First-principles data

LDA run on Rh3Ga (No. 59) finished: density of states within about 0.2 eV of the Fermi energy = 0.935 states/eV per atom
r2SCAN+D3(BJ) run on HfZr2S3Se3 (No. 8), 2D sheet, layer number N = 1 (remark: doubtful) finished: average electron effective mass = 0.46 m_0
GGA-PBEsol run on Nb5GaSb2 (No. 15), Si_Ga defect, 1 in every 4 substituted finished: lattice constant a = 11.70 Å, b = 10.49 Å, unit-cell edge length c = 5.171 Å, mean dopant-site bond length (CN = 10) = 2.687 Å, lattice volume change on a per-atom basis = -0.346 %
r2SCAN+SOC run on YOs2Si2(100) surface (No. 139), 8.2 Å thick film (remark: doubtful: it includes the strain energy of another functional's geometry) finished: E_surf = 2.58 J m-2
r²SCAN run on MnCr3Co4Ge4 (C2/m) finished: density of states within about 0.4 eV of the Fermi energy = 0.556 states/eV per atom, spin polarization P close to the Fermi level = 20.81 %, highest spin moment of any atom = 3.569 μ_B, ΔH_mix relative to MnCoGe (P63/mmc) and CrCoGe (P63/mmc) = 1.058 meV/atom
r²SCAN run on ThSi2-type YSi2 (No. 141), K_Y defect, with 25% potassium finished: lattice constant a = 4.241 Å, unit-cell edge length c = 13.40 Å, mean dopant-site bond length (CN = 12) = 3.174 Å, lattice volume change on a per-atom basis = 4.749 %
HISS run on CoGe2(100) surface (No. 12), 14.4 Å thick film finished: theoretical band gap = 0.00 eV; vs experimental value: bulk CoGe2 (phase not stated): band gap 0 eV (metallic, no gap)
BEEF-vdW run on double perovskite MgNd2TiO6 (remark: doubtful: it includes the strain energy of another functional's geometry) finished: formation energy from the elements = -3.25 eV/atom
PET-OMat-S (machine-learned potential) run on Mg7Ga4 (No. 187), Vac_Ga^{0} defect (10-fold site), 33-site supercell, μ_Mg at the Mg-rich limit finished: defect formation enthalpy ΔHf = 0.36 eV
BEEF-vdW run on TiMnAl2 (P4/mmm), Cu substituting for Mn, 1 in 8 finished: density of states within about 0.4 eV of the Fermi energy = 0.743 states/eV per atom, spin polarization P close to the Fermi level = -20.29 %, total spin moment ms of the cell = 17.08 μ_B, highest spin moment of any atom = 2.380 μ_B
r²SCAN run on Ba2SrIn2As4 (No. 12) finished: harmonic mean of the directional hole effective masses = 0.617 m_0, modulus of rigidity (Hill average) = 21.26 GPa, VRH Young's modulus = 54.08 GPa, Hill-averaged Poisson ratio = 0.272, polycrystalline P-wave velocity = 3.543 km s⁻¹
HSE run on MgCd3Se4 (No. 156), Vac_Cd^{0} defect (site 2 of 3), 32-atom simulation cell (remark: doubtful) finished: total spin moment ms of the cell = 2 μ_B
r2SCAN+rVV10 run on Sn3TeSe3(100) surface (No. 11), 8.8 Å thick film (remark: doubtful: it includes the strain energy of another functional's geometry) finished: E_surf = 0.23 J m-2
rVV10 run on HfAt4 (No. 2), Vac_At^{0} defect (1-fold site), 30-atom simulation cell finished: total spin moment ms of the cell = 1 μ_B, highest spin moment of any atom = 0.291 μ_B
r²SCAN run on Ta4SeS7 (No. 160) finished: density of states within about 0.4 eV of the Fermi energy = 0.434 states/eV per atom
HSE run on Cs3Li2Br5 (No. 8), S_Br defect (3-fold site), 1 in every 15 substituted finished: theoretical largest gap near EF = 3.008 eV, theoretical E_LUMO − E_HOMO = 1.985 eV, total spin moment ms of the cell = 1 μ_B, highest spin moment of any atom = 0.642 μ_B
GGA-PBEsol run on Ti2Ag5(110) surface (No. 139), 6.1 Å thick film finished: E_vac − EF = 4.24 eV
GGA-PBEsol run on SrAg3Ga9 (P-1) finished: lattice constant a = 5.687 Å, b = 7.028 Å, unit-cell edge length c = 7.094 Å
GGA-PBEsol run on RuPtZnAl (F-43m), neutral Zn-on-Ru antisite, 32-atom cell finished: density of states within about 0.4 eV of the Fermi energy = 0.260 states/eV per atom
r2SCAN+D3(BJ) run on BaSi2 (P4332), Al substituting for Si, 1 in 32 finished: substitution energy E_sub = 0.38 eV
rev-vdW-DF2 run on Ti2HfSnS8 (No. 2) finished: atomic volume = 20.8 Å³ per atom
GGA-PBEsol run on Sc4RhGa3, (110) slab, ~9 Å thick, outermost Ga replaced by Sn finished: mean distance to the closest neighbouring atom = 2.800 Å, thickness between the outermost atoms = 8.060 Å, distance from a substituted site to the nearest host atom in the film = 2.890 Å
HSE run on Na4Lu4Se5S3 (No. 8) finished: mean bond length at the Se site for 6-fold coordination = 2.886 Å, mean bond length at the S site for 6-fold coordination = 2.874 Å
PET-OMat-S+D3(BJ) (machine-learned potential) run on Be3SeS2 (No. 12) finished: modulus of rigidity (Hill average) = 25.27 GPa, VRH Young's modulus = 62.69 GPa, ω_max(Γ) of the simulation cell = 623.8 cm⁻¹, ΔH_mix relative to BeSe (P-3m1) and BeS (P-3m1) = 2.539 meV/atom, Hill-averaged Poisson ratio = 0.240